one HF molecule on free-standing graphene with a divacancy whose 4 rim atoms are replaced by O | rev-vdW-DF2 on r²SCAN+rVV10 geometries (remark: r2SCAN+rVV10 missed its lab check on the few such cases measured; partly strain, at r2SCAN+rVV10's lattice constant) | permeation TS energy (gas-phase reference): 3.06 eV | ΔE‡ for passage through the sheet from the physisorption well: 3.37 eV
one N2 molecule on free-standing monolayer h-BN with a triangular nine-atom hole (six B and three N) whose 9 rim atoms each carry one H | HSE06-D3(BJ) on r²SCAN+rVV10 geometries (remark: r2SCAN+rVV10 missed its lab check on the few such cases measured; a lower path may be missing; partly strain, at r2SCAN+rVV10's lattice constant) | permeation TS energy (gas-phase reference): 0.085 eV | ΔE‡ for passage through the sheet from the physisorption well: 0.236 eV